{"compound": "zinc orthosilicate-III", "space_group": "Pnma, no. 62", "system": "(010)-plane biaxial strain: +1%", "method": "r2SCAN", "longest center-to-vertex distance in the O coordination polyhedron [Å]": 1.635, "lattice strain perpendicular to the (010) planes [%]": -0.950}
{"compound": "Cu2CdGeSSe3", "space_group": "Cm, no. 8", "system": "under 3 GPa pressure", "method": "PBEsol+U", "theoretical Eg [eV]": 0.5}
{"compound": "Mg3BN3 (magnesium boronitride)", "space_group": "P4/mmm, no. 123", "method": "r2SCAN", "electron effective mass [m0]": 0.30}
{"compound": "Cs2CdSnI6", "space_group": "Fm-3m", "method": "WC", "enthalpy of formation [eV per atom]": -1.2}
{"compound": "Tl2ZrF6", "space_group": "P-3m1", "system": "at 2.5 GPa", "method": "r2SCAN", "volumetric change [%]": -6.553}
{"compound": "ScBiS3", "space_group": "R3c", "system": "-0.8% uniaxial strain along [1-100]", "method": "PBEsol", "wavenumber of the lowest-lying optical phonon at the Brillouin zone centre (negative if imaginary) [cm-1]": 57.27}
{"compound": "Ga2B2AsSb3", "space_group": "R3m, no. 160", "method": "MACE-MPA-0 (machine-learned potential)", "enthalpy of formation [eV per atom]": 0.2}
{"compound": "Zr-Au-Ag compound ZrAuAg2", "space_group": "I4/mmm, no. 139", "method": "HSE06", "atomic volume [Å³/atom]": 18}
{"compound": "rubidium mercury gallium fluoride (RbHgGaF6)", "space_group": "P312, no. 149", "method": "HSE06", "unit cell dimension a [Å]": 5.740, "unit-cell parameter c [Å]": 5.871, "density ρ [g cm⁻³]": 4.656, "⟨dNN⟩ [Å]": 2.056}
{"compound": "NaRb4NBr2", "space_group": "R-3m", "method": "r2SCAN", "enthalpy of formation [eV per atom]": -0.7}
{"compound": "Sc3BiSeTe5", "space_group": "Cm", "system": "-1% biaxial strain in the (100) plane", "method": "r²SCAN+rVV10", "wavenumber of the lowest-lying optical phonon at the Brillouin zone centre (negative if imaginary) [cm-1]": 45.67}
{"compound": "BaCd2", "space_group": "Fd-3m", "system": "on the lattice of BaIn2", "method": "LDA", "electronic density of states near the Fermi level (within about 0.2 eV) [states/eV per atom]": 0.994}
{"compound": "tungsten molybdenum carbide (WMoC2)", "space_group": "P-6, no. 174", "method": "r2SCAN", "theoretical Eg [eV]": 0.0, "expt.": "WMoC2 (hexagonal, P-6m2): band gap 0 eV (a metal, no gap)"}
{"compound": "niobium nickel silicide (NbNi2Si2)", "space_group": "I4/mmm, no. 139", "method": "r2SCAN", "density ρ [g cm⁻³]": 6.940, "⟨dNN⟩ [Å]": 2.342, "unit cell dimension a [Å]": 3.586, "unit-cell parameter c [Å]": 9.914, "average distance from the Nb site to its 16 nearest neighbors [Å]": 2.922}
{"compound": "Sn2SSe3", "space_group": "P-3m1, no. 164", "system": "at the lattice parameters of Pt2SSe3", "method": "r²SCAN+rVV10", "remark": "without LO-TO splitting", "ω_max(Γ) [cm-1]": 322}
{"compound": "lithium silver aluminum sulfide (LiAgAl2S4)", "space_group": "I-4, no. 82", "method": "r2SCAN", "enthalpy of formation [eV per atom]": -1.2}